crystal & functional & remark & shortest bond from adsorbate O to surface Rh [Å] & O-O bond length within the adsorbate [Å] \\
\hline
O$_{2}$ adsorbate on Rh(111) & rev-vdW-DF2 & some starts fell apart, so it may be short-lived & 1.96 & 1.43 \\